Calculated properties

r2SCAN run on intermetallic MnCo3 (P4/mmm, tetragonal), (111) surface finished: E_vac − EF = 4.77 eV
HSE06 run on potassium calcium silicide (K2CaSi4) (Pmmn, orthorhombic) finished: net magnetic moment μ = 0.00 Bohr magnetons per atom
HSE06 run on B21O24N5 (P312, trigonal) finished: E_f = -2.21 eV/atom
r2SCAN run on delta-TaN (Fm-3m) finished: D_calc = 15.24 g/cm³, atomisation energy per atom = 7.33 eV/atom, total density of states (TDOS) at EF = 0.365 per eV per atom [experiment: density 15.6 g/cm³ (δ, fcc); TaN (hexagonal, P-62m): cohesive energy 7.8 eV per atom (atomization enthalpy at 298 K, thermochemical cycle)]
r2SCAN+U run on CuMnO3 (P-1) finished: E_f = -1.42 eV/atom
Boltzmann equation in PET-MAD, on a structure that the potential relaxed and DFT didn't run on barium osmium oxide (Ba2OsO6) (P-3m1, trigonal), temperature: 300, grain: 50 finished: wave-like tunneling fraction of κL at room temperature from the Boltzmann transport equation with a machine learning potential = 5.00 %, relative contribution of four-phonon processes to the scattering of heat-carrying modes at room temperature, from the Boltzmann transport equation with a machine-learned potential = 8.3 %, phonon mean-free-path at a normalised accumulated thermal conductivity of 0.5 at room temperature (Peierls–Boltzmann equation, ML interatomic potential) = 13.3 nm, κ_lat (a axis, 300 K, MLIP-BTE) = 4.36 W/mK, lattice thermal conductivity along the b axis at room temperature from the Boltzmann transport equation with a machine-learning potential = 4.36 W/mK, c-axis lattice thermal conductivity at room temperature from the Boltzmann transport equation with a machine-learned potential = 2.86 W/mK
r2SCAN run on intermetallic Li4CoGa2 (R-3m, rhombohedral) finished: compression modulus = 41 GPa
r2SCAN+rVV10 run on Cs3(P2O2F10)(PF6) (P-1, triclinic) finished: mean atomic volume = 15.1 Å³ per atom
r2SCAN+DMFT at 600 K, paramagnetic, with an assumed rate for phonons run on cubic BaRuO3, double counting: following, bands: r2scan, kelvin: 600 finished: DMFT resistivity at 600 K = 154 uOhm cm
HSEsol run on lanthanum aluminum silicide (LaAl3Si3) (R-3, rhombohedral) finished: mean atomic volume = 22.4 Å³ per atom
r2SCAN+rVV10 run on CsDySb2Te5 (Pnma, orthorhombic) finished: compression modulus = 29 GPa
r2SCAN+rVV10 run on NaMg2Bi2 (C2/m) finished: mean atomic volume = 29.2 Å³ per atom
r2SCAN run on aluminum chromium zirconium nitride (Al3CrZr24N32) (I4/mmm, tetragonal) finished: E_f = -1.78 eV/atom
HSE06 run on MgAl3ON3 (Pmn2_1, orthorhombic) finished: E_f = -1.70 eV/atom
HSE06 run on Hg3S2O7 (C2, monoclinic) finished: theoretical E_gap = 2.94 eV
HSE06 run on Na2MgCd3Al2Te8 (P1, triclinic) finished: E_f = -0.75 eV/atom